Crystal, Symmetry, Theory, Remark, Result
RbBa2AsO(1 2 1), Pnma, r²SCAN+rVV10, about 0.7 eV more on a face of like energy, VBM depth below vacuum (semi-local functional) 1.82 eV; semi-local DFT electron affinity (EA) 0.80 eV
Sr3PbSe4, Pm-3m, r²SCAN+rVV10, -, ρ_calc 5.43 g/cm³; signed distance to the hull of all other phases (positive above) -1 meV/atom; cohesive energy of the solid 4.43 eV atom⁻¹
ScTiCN, R3m, r2SCAN meta-GGA, -, K_0 229 GPa
Ta4MoC5, I4/m, r2SCAN meta-GGA, -, ρ_calc 13.30 g/cm³; signed distance to the hull of all other phases (positive above) 57 meV/atom; cohesive energy of the solid 8.08 eV atom⁻¹; D(E_F) 0.32 per eV per atom